Computed values

When the (112̄0) face of AlSiCN (space group P3m1, no. 156) (slab thickness = 9.3 Å) is calculated with HSE06 hybrid DFT, the electron affinity is 2.7 eV.

When the (010) face of In₃YLa₂Te₆ (space group C2/m, no. 12) (slab thickness = 20.0 Å) is calculated with DFT-LDA, the electron affinity is 3.5 eV.

When the (100) face of RbCaCl₃ (rubidium calcium trichloride) (space group P4/mbm, no. 127) (slab thickness = 3.7 Å) is calculated with HSE12, the electron affinity is 1.8 eV.

We ran r2SCAN meta-GGA on the (112̄0) face of YLi₃As₂ (space group P3̄m1, no. 164) (slab thickness = 12.6 Å) and found that its electron affinity is 3.0 eV.